* O-covered Mo(110) (0.50 ML, threefold sites, 2×1), Cl atom (bonded to 3 Mo of the surface) of reacted AlCl3 (split into AlCl2 (on O) and Cl (on Mo)), surface concentration Γ = 0.89 nm⁻²: r2SCAN on r2SCAN+rVV10 geometries (remark: other products may be lower) ground-state QTAIM charge of Cl -0.53 e, Bader atomic charge q(Cl) in the core-hole final state, hole charge counted -0.03 e, adsorbate's uptake of Bader electrons in response to core ionisation (overstates the charge transfer) 0.51
* the gas-phase ion-pair formation e⁻ + TeI2 → TeI⁺ + I⁻ + e⁻: B2GP-PLYP-D3(BJ)//ωB97X-D3(BJ) (remark: not checked against measurements) thermochemical reaction threshold ΔE(0 K) 6.95 eV
* an O vacancy near the interface of amorphous Al2O3 on amorphous InGaZn4O7, 0.2 Å into the amorphous InGaZn4O7 from interface 2, total charge 0, reaction: the O vacancy + H2 → 2 H on its cations: HISS + transition-state theory with a kT/h prefactor (remark: one path at one site in one model; an end point may not be fully relaxed; the path dips below its end; not checked against measurements) base-10 logarithm of the reverse rate constant (s⁻¹) including zero-point energy at 125 °C 4.1, base-10 logarithm of the reverse rate constant (s⁻¹) including zero-point energy at 400 °C 7.9
* α-cristobalite SiO$_2$(101) surface with 4.9 single silanol groups per nm², C atom (in a molecule with no bond to the surface; bonded to 3 H and Si; one of 3 alike) of intact adsorbed SiMe3(NMe2), surface concentration Γ = 0.61 nm⁻²: HSE06 ΔSCF on r2SCAN+rVV10 geometries (remark: not checked against measurements) C 1s core-electron binding energy (CEBE) relative to that of C with 3 H and one Si as bonded neighbours in the free Me3SiNMe2 molecule 0.05 eV
* two-atom system of uncharged Ar and Cr in free space, lowest state found, referenced to the free atoms: scalar-relativistic r2SCAN (remark: not checked against measurements) two-body interaction energy at 0.5 Å separation 878.9 eV, two-body interaction energy at 0.6 Å separation 518.5 eV, two-body interaction energy at 0.7 Å separation 308.3 eV, two-body interaction energy at 0.8 Å separation 181.8 eV, two-body interaction energy at 0.9 Å separation 114.1 eV, two-body interaction energy at 1 Å separation 76.39 eV
* cobalt disilicide (CoSi$_2$) [Fm$\bar{3}$m, #225], interstitial Zr: r2SCAN meta-GGA (remark: not checked against measurements) relative formation energy of Zr (most stable site = 0) under extreme Co-rich conditions, at which a native defect forms at no energy cost 0.21 eV, relative formation energy of Zr (most stable site = 0) under extreme Si-rich conditions, at which a native defect forms at no energy cost 0.00 eV, relative formation energy of Zr (most stable site = 0) at chemical potentials midway between the two limits 0.00 eV
* polar orthorhombic (Pca21) Hf0.5Zr0.5O2 with La on 6.25% of the cation sites, Ti on 3.12% of the cation sites and compensating vacancies on 1.56% of the O sites, stress-free, one quasi-random Zr15Hf14La2TiO63 cell, lowest unconstrained path found for polarization reversal in 32 formula units: r2SCAN+rVV10 (remark: not checked against measurements) polarisation switching barrier 22.7 meV per formula unit
* gas-phase dissociative electron attachment e⁻ + Sn(allyl) → Sn⁻ + allyl: r2SCAN-D4//ωB97X-D3(BJ) (remark: not checked against measurements) thermochemical reaction threshold ΔE(0 K) 0.64 eV
* nitrided SiO$_2$ on the (0001) and (000-1) faces of 4H-SiC, Si atom (bonded to 4 O at 1.62 to 1.63 Å; 5.5 Å into the amorphous SiO2 from the interface at the C face (000-1) of 4H-SiC) in a stack: PBEsol ΔSCF on HSE06 geometries (remark: atoms' shifts narrowly missed their lab check; one small model of the interface; the frozen core made Si's shifts 12% too large in test molecules; includes this model's interface dipole) Si 2p core-level shift with respect to the mean binding energy in the 4H-SiC interior 2.56 eV, initial-state shift of the silicon 2p binding energy from its mean value inside the 4H-SiC 0.98 eV, final-state part of the Si 2p CLS (vs. 4H-SiC interior mean) 1.58 eV
* SiF3N(CH3)2 adsorbed on Si-terminated MnP-type RhSi(011) (axes b < a < c): optB88-vdW//rev-vdW-DF2 (remark: the same calculation in rev-vdW-DF2 missed its lab check) energy of adsorption (negative = exothermic) -0.96 eV, E$_{form}$ relative to CH$_4$, NH$_3$, SiH$_4$, HF and H$_2$ gases -3.74 eV
* dinickel silicide (Ni$_2$Si) [Pnma, #62], Ni–Si vacancy pair: GGA-PBEsol (remark: the same calculation in r2SCAN missed its lab check on diffusion in compounds; a lower path may exist) migration barrier along the a axis 0.96 eV, total activation enthalpy of diffusion along [100], ΔH$_f$ + ΔH$_m$, at stoichiometry and 300 °C 2.93 eV, a-direction migration barrier E$_m$ (reference: lowest metastable intermediate on the path) 0.87 eV, activation energy for migration along [010] 1.05 eV, total diffusion barrier along the b axis including defect formation, at stoichiometry and 300 °C 3.02 eV, migration barrier along the b axis relative to the lowest metastable state on the path 0.92 eV
* Si–Si bond scission by HF$_2$⁻ in water for the silicon model cluster Si(SiH$_3$)$_2$(OH)–SiH$_3$, 3 extra explicit H2O, [etchant] = 1 M, associative alternative to the lowest pathway found: ωB97M-V/SMD//B3LYP-D4 (remark: this method missed its lab check) effective activation Gibbs energy at 25 °C (maximum rise above the lowest preceding minimum, reactants included) 77.7 kJ mol⁻¹
* 2H-tungsten disulfide [P6$_3$/mmc, #194], Zn dopant on a W site: r2SCAN+rVV10 with HSE06 band edges most positive thermodynamically stable charge state 0.00 e
* beta-silicon nitride [P6$_3$/m, #176], H–Al defect pair (H$_\text{i}$–Al$_\text{Si}$), charge -1, spin 1/2, about Cs symmetry, nucleus: N with 2 Si at 1.70 Å and 1 Al at 1.84 Å, 2.37 Å from the atom with the most spin: HSE06 hybrid DFT (remark: this charge is never the stable one) smallest-magnitude principal value of the ¹⁴N hyperfine tensor 4.93 MHz, nitrogen-14 hyperfine interaction tensor eigenvalue with the middle absolute value 4.98 MHz, largest-magnitude principal value of the ¹⁴N hyperfine tensor 16.1 MHz, core polarisation term of the ¹⁴N isotropic HFCC -3.44 MHz
* aqueous cleavage of the Si-O bond of Si((CH2)3NH2)(OH)2-OSiH3 (a cluster model of a low-k film or a silane's monolayer) by HF with H3O⁺, explicit solvation by 3 extra waters, 1 molar etchant in preassociated form, associative channel: ωB97M-V/C-PCM//B3LYP-D4 (remark: this method missed its lab check; the change with temperature is unreliable) decadic logarithm of the Eyring–Polanyi rate per bond in s⁻¹ at 80 °C with the pre-formed etchant complex at 1 mol dm⁻³ 7.0
* single W atom on free-standing monolayer 1H-MoSe$_2$ with one Se of the top layer substituted by O, adsorbed state for incidence from below: r2SCAN+rVV10 Bader charge of W 0.56 e, Hirshfeld spin moment of W 3.88 μ_B, net spin moment 6 μ_B, r$_{min}$(W–Se) 2.48 Å, r$_{min}$(W–Mo) 3.15 Å
* gas-phase dissociative ionization e⁻ + BCl3(py) → BCl3⁺ + pyridine + 2 e⁻, py: pyridine: PBE0-D3(BJ)//ωB97X-D3(BJ) (remark: not checked against measurements) thermochemical reaction threshold ΔE(0 K) 12.40 eV
* gas-phase dissociation Mo(MeCp)(CO)2(NO) → Mo(CO)2(NO) + MeCp: r2SCAN-D4//ωB97X-D3(BJ) (remark: not checked against measurements; the double hybrid and the other functionals disagree) D_0 4.77 eV
* amorphous In-Ga-Zn-O (In:Ga:Zn = 1:2:1), Zn atom (bonded to 4 O; 3.47 Å from the defect) at an O vacancy (charge 0; the missing O was bonded to 1 In, 2 Ga and 1 Zn; nearest metals Ga at 1.6 Å, In at 1.6 Å, Zn at 1.9 Å, Ga at 3.2 Å and Ga at 3.2 Å): LAK on r2SCAN geometries (remark: such values missed their lab check; a learned potential made the glass; includes a lasting rearrangement of the glass) C_Q (e²qQ/h) of ⁶⁷Zn 18.7 MHz
* gas-phase dissociative electron attachment e⁻ + BF3(NHMe2) → BF2(NHMe2) + F⁻: ωB97M-V//ωB97X-D3(BJ) (remark: not checked against measurements) thermochemical reaction threshold ΔE(0 K) 4.12 eV
* interstitial metal impurity, Au, in hydrogenated amorphous Si with 10 at.% H, in charge state 0, mean value across supercells: HSE06 on r2SCAN geometries (remark: not checked against measurements; a learned potential made the glass; charge or spin leaves the guest in some cells; a saddle is unconfirmed; an electronic state is unsure; a lower path may be missing) activation barrier for moving 10 Å from the ground-state site 1.77 eV
* gaseous TiF4(NMe3)⁻, doublet, anion of: tetrafluoro(trimethylamine)titanium: ωB97X-D3(BJ) highest Hirshfeld-partitioned spin population at a single F center 0.03, Hirshfeld spin population on the trimethylamine ligand 0.02
* compressively strained SiO$_2$/Si(001) (1.5% biaxial), O atom (bonded to 2 Si at 1.61 Å with an angle of 134°; 2.7 Å into the amorphous SiO2 from the interface) in a stack: PBEsol ΔSCF on HSE06 geometries (remark: atoms' shifts narrowly missed their lab check; one small model of the interface) ΔBE(O 1s) vs. the amorphous SiO$_2$ interior mean -0.06 eV, initial-state component of the oxygen 1s chemical shift from the mean peak position inside the amorphous SiO$_2$ 0.19 eV, total minus initial-state O 1s core-level shift (both relative to the mean line inside the amorphous SiO$_2$) -0.25 eV
* bare buckled-dimer Si(100)-p(2×2) surface, band of the umbrella of CH3 bonded to Si (3 modes per cell) at the reacting site after the step SiMe3(NMe2) → SiMe3* + NMe2*, cell covering 1.2 square nanometres: r2SCAN+rVV10 (remark: the product may have lower forms) ω$_{harm}$ (intensity-weighted mean) 1246 cm⁻¹, harmonic band position after H → D exchange 982 cm⁻¹